Calculations on LiCo$_{2}$P$_{2}$ [I4/mmm] with DFT-r2SCAN yield a crystallographic density D$_{x}$ of 5.06 g/cm^3, a decomposition energy (negative if stable) of -21 meV per atom, a cohesive energy E$_{c}$ of 4.18 eV/atom and a density of states at the Fermi level of 0.43 per eV per atom.
With an independent-particle absorption spectrum (r2SCAN, shifted to HSE06's gap), we obtain for Rb$_{6}$Hg$_{3}$Ge$_{4}$O$_{12}$ [P1] a Δn at 589 nm of 0.187, a refractive index n (λ = 589 nm) of 1.93 and a calculated blueshift of the optical absorption onset from the electronic band gap of 0.08 eV.
With r2SCAN+rVV10, we obtain for Ni$_{4}$Bi$_{13}$I$_{6}$ [Immm] a transport spin polarisation P$_{t}$ (negative for minority spin) of 0.0 %, a √⟨v_F²⟩ of 4.97 10⁵ m/s, a minimum plasma frequency over all directions of 0.42 eV, a resistivity scaling figure of merit ρ$_{0}$ × λ of 46.8 10⁻¹⁶ Ω m², a best-axis ρλ product of 17.0 10⁻¹⁶ Ω m² and a ρλ figure of merit along the least favorable axis of 902.6 10⁻¹⁶ Ω m².
With r2SCAN+rVV10, we obtain for Rb$_{2}$GeI$_{2}$Br$_{2}$ [Fmm2] a magnetization M of 0.00 Bohr magnetons per atom.
With DFT-r2SCAN, we obtain for Pd2PtTl [I4/mmm] a crystallographic density D$_{x}$ of 15.29 g/cm^3, a decomposition energy (negative if stable) of 30 meV per atom, a cohesive energy E$_{c}$ of 4.16 eV/atom and a density of states at the Fermi level of 0.40 per eV per atom.
With DFT-r2SCAN, we obtain for Cu$_{3}$Be$_{2}$H [I$\bar{4}$m2] a magnetization M of 0.00 Bohr magnetons per atom.
With DFT-HSE06, we obtain for Rb$_{2}$LiTlF$_{6}$ [Fm$\bar{3}$m] a calculated smallest direct gap of 5.50 eV.
With DFT-r2SCAN, we obtain for wolframite-type GaTaO$_{4}$ a relative coherence contribution to the lattice thermal conductivity at 300 K (BTE, r2SCAN) of 5 %, a highest-to-lowest directional ratio of lattice thermal conductivity κ$_{l}$ at 300 K obtained by solving the BTE with r2SCAN force constants of 1.72 and a four-phonon contribution to the total scattering rate of heat-carrying phonons at 300 K (BTE, r2SCAN) of 3 %.